DFT results

| Compound | Space group | System | Functional | Remark | Result |
|---|---|---|---|---|---|
| α-cristobalite SiO2(101) with 4.9 single silanols per nm² | - | surface O atom (bonded to Si, and to Hf of the adsorbate; 0.4 Å below the adsorbate-free surface's top heavy atom) beside the adsorbed product of the step O-Hf(C5H5)(NMe2)2* + H2O → O-Hf(C5H5)(NMe2)(OH)* + HNMe2 (earlier: HfCp(NMe2)3 binds at O-H and loses NMe2 as HNMe2), coverage 0.61 per nm² | HSE06 ΔSCF on r2SCAN+rVV10 geometries | its lab check passed, but had no case like this; the product may have lower forms | O 1s BE (vs. E_vac of the adsorbate-free surface, one-point calibration to experiment) 536.59 eV; O 1s relative binding energy (substrate line set to zero) -1.36 eV |
| solid W(C10H9)(allyl)(CO)2 (C10H9 has SMILES Cc1cc2cccc[c-]2c1) | - | molecular crystal, space group P21/c, 4 formula units per primitive cell, hypothetical packing copied from the Mo analogue | rev-vdW-DF2 | - | ρ 2.161 g/cc; unique-axis lattice constant 9.171 Å |
| conversion of adsorbed C2H2 and adsorbed oxygen into adsorbed CHC and adsorbed OH on Rh(111) | - | - | harmonic transition-state theory on RPBE//rev-vdW-DF2 | - | log10 of the forward reaction rate per site in s⁻¹ at unit coverages and 200 °C -4.4; log10 of the forward reaction rate per site in s⁻¹ at unit coverages and 300 °C -1.2; log10 of the forward reaction rate per site in s⁻¹ at unit coverages and 400 °C 1.0; log10 of the reverse rate constant in s⁻¹ at 300 °C, per site at unit coverages 3.9 |
| the transition state in the aqueous cleavage of the Ge-Ge bond of GeH2(GeH3)-GeH3 (a cluster model of germanium) by HF with acetic acid | - | 3 further explicit waters, etchant at 1 mol/L, its parts already together, direct path with no adduct; at this point: Ge-F forms, Ge-Ge breaks and 2 H transfers | B3LYP-D4/C-PCM | - | interatomic distance r(Ge-Ge) for the bond to the departing group 3.472 Å; imaginary frequency magnitude 518 cm^-1; Ge-F distance (forming bond) 1.856 Å; forming bond–leaving group bond angle 165 ° |
| carbon | #227 | under uniaxial compression along [110], all other stress components relaxed | r2SCAN | - | E_strain at 12% compressive strain 396.0 meV per atom; E_strain at 14% compressive strain 563.0 meV per atom; E_strain at 16% compressive strain 768.1 meV per atom; E_strain at 18% compressive strain 1015.7 meV per atom; E_strain at 20% compressive strain 1308.2 meV per atom; E_strain at 22% compressive strain 1641.7 meV per atom |
| bare Si(100), with buckled dimers (p(2×2)) | - | C atom (in C2H5; bonded to 3 H and C) of reacted GaEt3 (split into C4H10Ga (on Si) and C2H5 (on Si)), coverage 0.85 per nm² | PBEsol ΔSCF on r2SCAN+rVV10 geometries | not checked against measurements; other products may be lower | ΔE_B(C 1s) relative to C bound to 3 H and C in the free Ga(C2H5)3 molecule -0.66 eV |
| gas-phase reaction [BH2I]2 → 2 BH2I | - | - | a collision-limit estimate on ωB97M-V//PBE0-D3(BJ) | not checked against measurements | upper bound on log10(k∞/s⁻¹) at 200 °C 6.9; upper bound on log10(k∞/s⁻¹) at 300 °C 8.9; upper bound on log10(k∞/s⁻¹) at 400 °C 10.3 |
| the gas-phase dissociative electron attachment e⁻ + Si(CH2Ph)F3 → SiF3 + CH2Ph⁻ | - | - | ωB97M-V//ωB97X-D3(BJ) | not checked against measurements | thermodynamic threshold (T = 0 K) 2.96 eV |
| Hf0.5Zr0.5O2:Te (12.5 cat%) in the monoclinic P21/c phase | - | zero external stress, random alloy modelled by one Hf14Zr14Te4O64 SQS | r2SCAN+rVV10 | not checked against measurements | mean optical dielectric constant 4.97 |
| vacuum-separated ZrO2 (111) slab containing 10 cation planes and constructed from the non-centrosymmetric orthorhombic structure (space group Pca2_1) | - | c-axis polarization, 46 Å² cell, 4 H2O added to each surface, 1 H⁺ relocated from the positively poled to the negatively poled surface | r2SCAN+rVV10 | not checked against measurements; some molecules are loosely bound and turn easily; sensitive to the arrangement of H; the k-mesh can miss a band edge | IE (positive polar face) 6.31 eV; ionisation energy I of the surface with negative bound charge 5.26 eV; electron affinity (positive polarization face) 2.04 eV; electron affinity (EA) on the face with negative polarisation charge 0.99 eV; computed bandgap energy (counting any surface states) 4.28 eV |
| interstitial H near the interface of amorphous Al2O3 on amorphous InGaZnO4 | - | 4.5 Å into the amorphous InGaZnO4 from interface 1, bonded to 1 O at charge +1, bonded to 1 Ga at charge -1 | TASK | one site in one model; one charge is only metastable; the glass itself may hold the carrier; the H stays a proton, with its electrons on the stack's own atoms; its depth differs with its charge; the same calculation in HSE06 missed its lab check | +1/0 trap level above the valence band edge of amorphous InGaZnO4 3.42 eV |
| antipolar orthorhombic (Pbca) Hf0.5Zr0.5O2 with Y on 3.12% of the cation sites, Gd on 3.12% of the cation sites and compensating vacancies on 1.56% of the O sites | - | stress-free, one quasi-random Hf15Zr15YGdO63 cell | HSE06 on r2SCAN+rVV10 geometries | not checked against measurements; 4f levels left out | computed bandgap energy (counting any defect levels) 5.02 eV |